Computed values

crystal; space group; case; method; remark; specific surface energy [J/m^2]
ReRb2Br6; Fm-3m, #225; (111) surface plane, 12.1 Å film; PBEsol; not the ground state; 0.07
rhombohedral neodymium oxide fluoride; -; (0001) surface plane, 6.5 Å film; r2SCAN; -; 0.97
Cs2WBr6; Fm-3m; (111) surface, 6.1 Å film; LDA+SOC; doubtful: it includes the strain energy of another functional's geometry; 0.13
PtPdSb2; P-3m1, #164; (10-10) surface plane, 3.6 Å film; r2SCAN+SOC; doubtful: it includes the strain energy of another functional's geometry; 0.68
ZnFrAs; P-6m2, #187; (11-20) surface plane, 8.5 Å film; PET-MAD-S 1.6 (machine-learned potential); -; 0.32
lutetium dodecaboride; Fm-3m, #225; (001) surface plane, 7.4 Å film; PET-OMat-S (machine-learned potential); -; 3.43
MoMg3N4; C2/m, #12; (110) surface plane, 11.2 Å film; AM05; doubtful: it includes the strain energy of another functional's geometry; 1.91
ScHfN2; P4/mmm; (110) surface, 11.2 Å film; r2SCAN; -; 1.66
NiRh4; Immm, #71; (001) surface plane, 6.6 Å film; MS0; doubtful: it includes the strain energy of another functional's geometry; 2.52
ordered Hf0.5Ti0.5Ni; R-3m, #166; (11-20) surface plane, 4.1 Å film; HSE06; doubtful: it includes the strain energy of another functional's geometry; 1.96
HgAg2GeSe2Te2; Fmm2, #42; (110) surface plane, 6.1 Å film; LDA; doubtful: it includes the strain energy of another functional's geometry; 0.52
Al2Ga3Y; P-3m1, #164; (10-10) surface plane, 7.8 Å film; HSE12; doubtful: it includes the strain energy of another functional's geometry; 0.98
Sn5AuP4; I4/mmm, #139; (100) surface plane, 7.8 Å film; r2SCAN; -; 0.50
Pd6LaTe2; I4mm, #107; (100) surface plane, 4.1 Å film; r2SCAN; -; 0.93
ZnYMgCa; P4mm, #99; (110) surface plane, 5.0 Å film; r2SCAN+SOC; doubtful: it includes the strain energy of another functional's geometry; 0.81
KHSeO3; P-1; (001) surface, 11.7 Å film; LDA; -; 0.21
Rh3ScY2; P4/mmm, #123; (101) surface plane, 9.4 Å film; r2SCAN; -; 1.82
Cu3Ag2; P4/nmm, #129; (001) surface plane, 16.4 Å film; HSE06; doubtful: it includes the strain energy of another functional's geometry; 0.81
PtB; P-3m1; (10-10) surface, 8.0 Å film; HSE06; doubtful: it includes the strain energy of another functional's geometry; 1.76
ordered Ga0.4Al0.6N; I4/mmm, #139; (110) surface plane, 8.2 Å film; BLYP; doubtful: it includes the strain energy of another functional's geometry; 0.50
Na2LiPSe4; I-4; (100) surface, 7.1 Å film; PBEsol; -; 0.22
Bi2GaZr3Hf3; P-62m, #189; (10-10) surface plane, 19.7 Å film; r2SCAN+rVV10+SOC; doubtful: it includes the strain energy of another functional's geometry; 1.70
PdCo6; R-3m, #166; (11-20) surface plane, 5.0 Å film; r2SCAN; -; 2.24
InNb8; I4/mmm, #139; (110) surface plane, 20.8 Å film; optB88-vdW; doubtful: it includes the strain energy of another functional's geometry; 2.59
Cu2PdSc2; P4/mbm, #127; (100) surface plane, 13.7 Å film; r2SCAN; -; 1.41
NiPt2Ti3Si3; P3m1, #156; (11-20) surface plane, 4.1 Å film; r2SCAN; -; 2.21
TaTi2Ge; P4/mmm, #123; (110) surface plane, 11.7 Å film; LDA; doubtful: it includes the strain energy of another functional's geometry; 2.10
SnNi2Zr2; P4_2/mnm, #136; (100) surface plane, 14.0 Å film; HSE06; doubtful: it includes the strain energy of another functional's geometry; 2.02
SrAu2Cu; R-3m; (10-10) surface, 10.2 Å film; PBEsol; -; 1.02
CuScOS; P4/nmm, #129; (100) surface plane, 7.2 Å film; PBEsol; doubtful: the cells may differ in a second way, such as a distortion that only some of them made, so their differences needn't come from the stated change; 0.84
Al3Ag; P4/nmm, #129; (001) surface plane, 15.8 Å film; PBEsol; -; 1.19
Ag8In; I4/mmm; (100) surface, 17.3 Å film; SevenNet-0 (machine-learned potential); -; 0.86